Calculated properties

ordered Na0.5Li0.5VO3 in C2/c | r²SCAN | calculated least direct gap 3.50 eV